## GaAs(110) with a single OH on each outermost Ga and a single H on each outermost As, recoil ejection of Ga(OH) from the surface, single 6.641 eV recoil event, entire Ga(OH) fragment knocked perpendicularly away from the surface, initially held by 3 Ga–As bonds with its Ga atom 1.94 Å lower than the highest atom, lateral cell area 1.35 nm², 0 K
r2SCAN molecular dynamics results
remark: may be off, as the trajectory didn't conserve energy well
peak restoring force F$_{max}$ on Ga(OH): 2.51 eV/Å
Ga(OH) displacement along the outward normal at peak force: 1.27 Å
Ga(OH) exit angle relative to the normal as it clears the surface: 57 deg
lateral kinetic energy of Ga(OH) as it clears the surface: 0.62 eV
E$_{kin}$ (rot. + vib.) of the outgoing Ga(OH) as it escapes the surface: 0.06 eV
slab kinetic energy as Ga(OH) clears the surface: 0.74 eV